DFT results

Compound & Space group & System & Method & Remark & Result \\
\hline
interstitial H in amorphous In-Sn oxide (In:Sn = 9:1) & - & charge -1, as a hydroxyl whose O is bonded to Sn at 2.16 Å, In at 2.25 Å, with the next O 2.28 Å from H & r2SCAN meta-GGA & a learned potential made the glass; this method's wavenumbers just missed their lab check & harmonic ν(O-H) 3663 cm-1; O–H distance 0.970 Å; Bader charge of H 0.57 e \\
gas-phase abstraction Al(CH3CH(CH3)O)(CH3)2 + OH → Al(CH3C(CH3)O)(CH3)2 + H2O & - & - & CCSD(T)//ωB97X-D3(BJ) & - & ΔH$_{rxn}$ at 298 K -104.1 kJ mol⁻¹ \\
Cu & Fm$\bar{3}$m, No. 225 & free-standing (111) slab, 0.62 nm thick,, 3 atomic layers thick, top surface covered by an ordered nitrogen overlayer at 9 atoms nm⁻² & r2SCAN meta-GGA & not checked against measurements; the adsorbed layer is unstable against desorbing as molecules & E$_{ads}$ per N atom (vs. ½ N$_2$, negative = exothermic, ZPE excluded) 1.91 eV \\
inward C diffusion at W(110) & - & 1.8 C/nm², most stable surface site → most stable subsurface site within the top 2.15 Å & r2SCAN+rVV10 + harmonic transition-state theory on rescaled rev-vdW-DF2 geometries and vibrations & - & lg(k/s⁻¹) at 200 °C -13.8; lg(k/s⁻¹) at 300 °C -9.1; lg(k/s⁻¹) at 400 °C -5.9 \\
H on O's site in a stack of amorphous HfO$_2$ between TaN(001) electrodes with 4.8 more O per nm² & - & interface #1, 1.9 Å from the electrode's outermost atomic layer, first shell of 2 Hf and 1 Ta, 8.0×10¹³/cm² & r2SCAN meta-GGA & one site in one model; the defect moves or rebonds away from this site; only its sign was checked against measurements & change in n-type Schottky barrier height, ΔSBH_n (positive with rising EWF) 0.07 eV \\
tetragonal polymorph of ZrO$_2$ (P42/nmc) with 9.38% of its cation sites taken by Y and 9.38% by V & - & no applied stress, one SQS realization with cell contents Zr$_{26}$Y$_3$V$_3$O$_{64}$ & r2SCAN+rVV10 & - & effective number of nearest neighbors of Y 7.5; average bond length l$_{av}$ of Y 2.304 Å; effective number of nearest neighbors of Zr 6.4; average bond length l$_{av}$ of Zr 2.140 Å; effective number of nearest neighbors of V 4.0; average bond length l$_{av}$ of V 1.753 Å \\
TiSi$_2$ (titanium silicide) & Fddd, No. 70 & substitutional Mo on the Si site, chemical-potential range limited by precipitation of the pure elements or by vacancies forming spontaneously, without other compounds as competing phases & r2SCAN meta-GGA & not checked against measurements & Mo impurity formation energy in the Ti-rich limit, referenced to bulk Mo 0.86 eV; Mo impurity formation energy in the Si-rich limit, referenced to bulk Mo 1.65 eV \\
amorphous InGaZnO4 (cooled at 3 K/ps) & - & O atom (bonded to 1 In, 1 Ga and 2 Zn; 2.89 Å from the defect) at an O vacancy holding one H (charge +1; as H on metal; the missing O was bonded to 2 Ga and 1 Zn; nearest metals Ga at 1.7 Å, Zn at 1.8 Å, Ga at 2.1 Å, Zn at 3.6 Å and In at 3.6 Å) & LAK on r2SCAN geometries & such values missed their lab check; a learned potential made the glass; includes a lasting rearrangement of the glass & electric quadrupole coupling constant C_Q of the O-17 nucleus -1.61 MHz \\